Crystal  Symmetry  System  Functional  Remark  Result
4H-silicon carbide  -  complex of a B substitutional on Si and a vacant Si site, hh configuration (hexagonal Si site + hexagonal Si site), total magnetic moment 2 μB for q = -1 and 3 μB for q = -2, metastable configuration for q = -1  HSE06 hybrid DFT  may be a broken-symmetry spin state; the spin is unsure; the pair isn't bound at some charges  mass-weighted displacement ΔQ between the charge states (-1/-2) 0.65 amu^½ Å; largest displacement of an atom between the charge states (-1/-2) 0.07 Å
diamond cubic silicon  #227  Mn in an interstitial position, spin-polarized, total moment 5 μB at charge state +2 and 4 μB at charge state +1  HSE06 hybrid DFT  -  mass-weighted displacement ΔQ between the charge states (+2/+1) 0.93 amu^½ Å; largest displacement of an atom between the charge states (+2/+1) 0.07 Å
alpha-quartz silica  -  Na in an interstitial position, spin-polarized, total moment 0 μB at charge state +1 and 1 μB at charge state 0  r2SCAN meta-GGA  one charge is never the lowest (negative U)  mass-weighted displacement ΔQ between the charge states (+1/0) 7.31 amu^½ Å; largest displacement of an atom between the charge states (+1/0) 0.77 Å
monoclinic HfO2  P21/c  interstitial C, net spin 1 μB at charge +3 and 0 μB at charge +2, in a metastable form at charge +3  HISS  one charge is never the lowest (negative U)  mass-weighted displacement ΔQ between the charge states (+3/+2) 3.08 amu^½ Å; largest displacement of an atom between the charge states (+3/+2) 0.20 Å
IGZO  #10  F in an interstitial position, ordered-cation model, N↑ − N↓ equivalent to 3 μB at q = +2 and 2 μB at q = +1, q = +1 not in its lowest-energy configuration but a metastable one  HSE06 hybrid DFT  the same atoms are lower as another defect  mass-weighted displacement ΔQ between the charge states (+2/+1) 3.45 amu^½ Å; largest displacement of an atom between the charge states (+2/+1) 0.22 Å
monoclinic gallium(III) oxide  -  N substitutional on O, O site in a shell of 3 Ga, mean radius 1.91 Å, charge states +2 and +1 with net moments of 1 μB and 0 μB respectively, the +1 state being metastable  DD-r2SCAN  -  mass-weighted displacement ΔQ between the charge states (+2/+1) 4.55 amu^½ Å; largest displacement of an atom between the charge states (+2/+1) 0.45 Å
an O vacancy near the interface of Al2O3 on As-terminated In0.5Ga0.5As(001)  -  5.2 Å into the amorphous Al2O3 from interface 1, the upper As-terminated (001) face of In0.5Ga0.5As against Al2O3, at a site bonded to 3 Al  HSE06 hybrid DFT  one site in one model; the glass itself may hold the carrier; this method missed its lab check; includes rebonding  mass-weighted displacement ΔQ between the charge states (+1/0) 10.5 amu^½ Å
hexagonal gallium nitride  -  Cu substitutional on Ga, spin-polarized, total moment 1 μB at charge state -1 and 0 μB at charge state -2  HISS  -  mass-weighted displacement ΔQ between the charge states (-1/-2) 1.00 amu^½ Å; largest displacement of an atom between the charge states (-1/-2) 0.14 Å
beta-Si3N4  P63/m  B on Si's site next to interstitial H, net spin 0 μB at charge 0 and 1 μB at charge -1, in a metastable form at charge -1  HISS  it has rearranged away from the named sites; one charge is never the lowest (negative U)  mass-weighted displacement ΔQ between the charge states (0/-1) 1.69 amu^½ Å; largest displacement of an atom between the charge states (0/-1) 0.82 Å
diamond (carbon)  -  Os at a substitutional site, spin-polarized, total moment 0 μB at charge state 0 and 1 μB at charge state -1  HSE06 hybrid DFT  -  mass-weighted displacement ΔQ between the charge states (0/-1) 1.98 amu^½ Å; largest displacement of an atom between the charge states (0/-1) 0.13 Å
sapphire (aluminum oxide)  -  Pd substitutional on Al, spin-polarized, total moment 1 μB at charge state 0 and 2 μB at charge state -1  r2SCAN meta-GGA  -  mass-weighted displacement ΔQ between the charge states (0/-1) 1.59 amu^½ Å; largest displacement of an atom between the charge states (0/-1) 0.12 Å
wurtzite ZnO  P63mc  vacancy of Zn, net spin 3 μB at charge +1 and 2 μB at charge 0  DD-r2SCAN  -  mass-weighted displacement ΔQ between the charge states (+1/0) 2.85 amu^½ Å; largest displacement of an atom between the charge states (+1/0) 0.17 Å
ZB gallium arsenide  -  As on the Ga site, spin-polarized, total moment 1 μB at charge state +1 and 0 μB at charge state 0  r2SCAN meta-GGA  this level is far from its measurements  mass-weighted displacement ΔQ between the charge states (+1/0) 1.53 amu^½ Å; largest displacement of an atom between the charge states (+1/0) 0.06 Å